Calculated properties

According to r2SCAN, ordered Ir2Si0.5Ge0.5 [Pmc21] (superlattice with a 1 + 1 repeat) has an energy of formation of -0.30 eV per atom.